Ca₄Ir₄Ga₂SiGe (I4mm)
functional: GGA-PBEsol
average DOS within approximately ±0.4 eV of the Fermi level: 0.441 states/eV per atom
G_VRH: 49.04 GPa
Young's modulus (Voigt–Reuss–Hill average): 121.0 GPa
maximum zone-centre phonon frequency ω_max of the modelled cell: 368.1 cm^-1
Ca₂Ir₂GaSi–Ca₂Ir₂GaGe mixing energy (P4mm endmembers as reference): -0.725 meV atom⁻¹
Poisson's ratio (Voigt–Reuss–Hill average): 0.234

Zr3W3Al2C4 (P-3m1), Hf substituting for W (6-fold site), 1 in 12
functional: HSE
average DOS within approximately ±0.4 eV of the Fermi level: 0.271 states/eV per atom

GaAl2C (P63/mmc), Si substituting for Ga, 12.5% Si
functional: r²SCAN
average DOS within approximately ±0.4 eV of the Fermi level: 0.210 states/eV per atom

barium titanium ruthenium oxide Ba₂TiRuO₆ (Fm3̄m), neutral vacant Ru site, 40-atom supercell
functional: r²SCAN
remark: doubtful: the average over energy may be far from the value at the Fermi level itself, and can even change the other way
average DOS within approximately ±0.4 eV of the Fermi level: 0.505 states/eV per atom

lanthanum cobalt germanide La₂CoGe₂ (C2/m), neutral vacant La site (11-fold site), 30-atom supercell
functional: GGA-PBEsol
average DOS within approximately ±0.4 eV of the Fermi level: 0.846 states/eV per atom

SbN₂Te₂ (P1̄)
functional: MS1
average DOS within approximately ±0.4 eV of the Fermi level: 0.393 states/eV per atom

intermetallic Sc₂Ni₃Sn₂ (R3m), neutral vacant Ni site (11-fold site), 28-atom supercell
functional: GAM
average DOS within approximately ±0.4 eV of the Fermi level: 0.668 states/eV per atom

barium zirconium oxide Ba₂Zr₆O₁₃ (C2/m)
functional: mBEEF
average DOS within approximately ±0.4 eV of the Fermi level: 0.120 states/eV per atom

alpha-Pt₂Si, Sb dopant on a Pt site, 1-in-16 replacement
functional: HSE
average DOS within approximately ±0.4 eV of the Fermi level: 0.279 states/eV per atom

titanium palladium antimonide Ti₅PdSb₂ (C2/c), vanadium dopant on a Ti site (6-fold site), 1-in-20 replacement
functional: r²SCAN
average DOS within approximately ±0.4 eV of the Fermi level: 1.080 states/eV per atom

niobium boride Nb₃B₄ (C2/m), Ta dopant on a Nb site (7-fold site), 1-in-15 replacement
functional: r²SCAN
average DOS within approximately ±0.4 eV of the Fermi level: 0.285 states/eV per atom

intermetallic Zr₂TiPt₉ (P3̄m1)
functional: OFR2
average DOS within approximately ±0.4 eV of the Fermi level: 0.458 states/eV per atom